Computed values

formula, symmetry, system, theory, result
Ti2Cu3Si, No. 194, -, PBEsol+DMFT, largest lasting moment of a d shell in the paramagnet 0.578 μB; largest instantaneous moment of a d shell 1.724 μB; mass enhancement of the quasiparticles 1.446
Rb2ZrCl2I4, No. 12, "(001) facet, 6.4 Å film", r²SCAN, surface energy 0.04 J/m2
Cs4IrS2O2, No. 2, -, SevenNet-0 (machine-learned potential), volume 31.5 Å³/atom
Li2AgAsS4, I-42m, -, HSE06, electron effective mass 0.65 m_e